compound; symmetry; theory; minimum optical phonon frequency ω_min at the Γ point (imaginary modes negative) [1/cm]
LaHTeSe; Pm; HSE06+D3; 48.36